Computed values

With r2SCAN, we obtain for DyMgSn in I4/mmm a λ at the reflectance dip of 700 nm and a reflectivity at the bottom of the spectral dip of 43 %.

With r2SCAN, we obtain for cubic Sn<sub>6</sub>GaBa<sub>2</sub> in No. 225 a λ at the reflectance dip of 660 nm and a reflectivity at the bottom of the spectral dip of 60 %.

With r2SCAN, we obtain for tetragonal SnIr<sub>4</sub>La<sub>2</sub>Ge<sub>3</sub> in No. 115 a λ at the reflectance dip of 440 nm and a reflectivity at the bottom of the spectral dip of 42 %.

Calculations on orthorhombic In<sub>3</sub>ZnCa<sub>2</sub> in No. 25 with r2SCAN yield a λ at the reflectance dip of 420 nm and a reflectivity at the bottom of the spectral dip of 47 %.

With r2SCAN, we obtain for tetragonal CdPd<sub>2</sub>Sm<sub>2</sub> in No. 127 a λ at the reflectance dip of 440 nm and a reflectivity at the bottom of the spectral dip of 45 %.

Calculations on tetragonal RuBaAsF in No. 129 with r2SCAN yield a λ at the reflectance dip of 480 nm and a reflectivity at the bottom of the spectral dip of 27 %.

With r2SCAN, we obtain for tetragonal IrLaPN in No. 129 a λ at the reflectance dip of 460 nm and a reflectivity at the bottom of the spectral dip of 29 %.

Calculations on orthorhombic ScYGe<sub>2</sub> in No. 26 with r2SCAN yield a λ at the reflectance dip of 650 nm and a reflectivity at the bottom of the spectral dip of 41 %.

With r2SCAN, we obtain for tetragonal Cu<sub>3</sub>IrSc<sub>4</sub> in No. 123 a λ at the reflectance dip of 450 nm and a reflectivity at the bottom of the spectral dip of 30 %.

Calculations on ScPtCu in Cmcm with r2SCAN yield a λ at the reflectance dip of 420 nm and a reflectivity at the bottom of the spectral dip of 42 %.

With r2SCAN, we obtain for YRhSn in Pnma a λ at the reflectance dip of 720 nm and a reflectivity at the bottom of the spectral dip of 43 %.

Calculations on tetragonal Pd<sub>4</sub>Ca<sub>2</sub>GeAs<sub>3</sub> in No. 115 with r2SCAN yield a λ at the reflectance dip of 420 nm and a reflectivity at the bottom of the spectral dip of 25 %.